DFT results

CuMg2AlS4 in I-42m | HSE | calculated bandgap energy: 3.5 eV
V2TeO6 in P42/mnm | HSE | calculated bandgap energy: 2.9 eV